First-principles data

Q: What does r2SCAN-L give for the Ca6Pd5Ag(010) surface [Cmmm] (22.3 Å thin film) (remark: doubtful)?
A: The D(E) averaged from about 0.2 eV below to about 0.2 eV above E_F is 0.299 states/eV per atom.

Q: What does HSE06 give for the BaZnSe2(001) surface [Pnma] (22.8 Å thin film)?
A: The conduction band minimum below the vacuum level is 3.03 eV.

Q: What does PBEsol give for the L12 AuCu3(311) surface [Pm-3m] (4.5 Å thin film)?
A: The surface energy per unit area is 1.65 J/m².

Q: What does r2SCAN+rVV10 give for In substituting for Tl (6-fold site) in Cs2Tl3Br5 [C2/m] (1 in 9)?
A: The energy of substitution is 0.52 eV.